ordered In₀.₂₅Ga₀.₂₅Al₀.₅Sb (space group Pm), Ge-on-Al substitution (GeAl) (site 1 of 2), 1 in 8 | PET-OMat-S (machine-learned potential) | substitution energy: 0.76 eV
costibite CoSbS (space group Pmn21), Nb substituting for Sb, 1 in 8 | GGA-PBEsol | substitution energy: 0.67 eV